| Crystal | Space group | Functional | Remark | Formation enthalpy [eV per atom] |
|---|---|---|---|---|
| Zr5BN4 | I4/m | r²SCAN | doubtful | -1.8 |